Formula & Space group & Theory & Magnetization M [Bohr magnetons per atom] \\
\hline
Ca$_5$SrO$_6$ & C2/m & HSE06 & 0.00 \\